Calculated properties

amorphous Al2O3 with 7.2 OH per nm², reaction O-H* + Hf(NMe2)4 → O-Hf(NMe2)3* + HNMe2 (Hf(NMe2)4 = tetrakis(dimethylamido)hafnium) at a full inhibitor layer of (dimethylamino)trimethylsilane (bound by SiMe3(NMe2) + H* → SiC3H9* + C2H7N; 2.7 per nm²), less one molecule per cell,, 1.11 nm² cell by optB88-vdW//r2SCAN+rVV10 (remark: not checked against measurements; one patch of a glass that a learned potential made; the slab has a lower form) -> ΔE‡ relative to the separated reactants -0.93 eV, activation barrier from the adsorbed state 0.44 eV, energy of the adsorbed products relative to the separated reactants -1.66 eV, ΔE_r for non-interacting reactants going to non-interacting products -1.59 eV